Ca2Zn2Bi3 (space group No. 2), bismuth-site indium (next to 1 Bi, 6 Ca and 1 Zn), substitution level 1/12 by N12 (remark: doubtful: it includes the strain energy of another functional's geometry) -> substitution energy 0.60 eV
La4Ge3 (space group No. 220), neutral interstitial hydrogen, simulation box of 28 atoms by optB88-vdW (remark: doubtful) -> electronic DOS in a window of about ±0.4 eV centered on the Fermi energy 0.628 states/eV per atom
Ba7F12Cl2 (space group No. 174), chlorine-site tellurium (18-fold site), substitution level 1/4 by GW (G0W0@r2SCAN) -> calculated largest eigenvalue gap in the neighborhood of the Fermi level 3.952 eV, calculated HOMO-LUMO energy gap ΔE_HL 2.660 eV
Ti5Pt5Ge2Si3 (space group Imm2) by GGA-PBEsol -> Hill-averaged shear modulus G_H 69.86 GPa, Hill Young's modulus E_H 184.9 GPa, Hill-averaged Poisson ratio 0.323